Simulation summary

Crystal  System  Method  Remark  Piezoelectric constant d33,f of a clamped film (along its normal) [pm/V]
polar orthorhombic (Pca21) Hf0.5Zr0.5O2 with Er on 6.25% of the cation sites and compensating vacancies on 1.56% of the O sites  (001) film at +2% biaxial strain, one quasi-random Hf15Zr15Er2O63 cell, single domain, axis 1 the long one and 3 along the polarization as counted from fluorite  DFT-r2SCAN  not checked against measurements  -5.55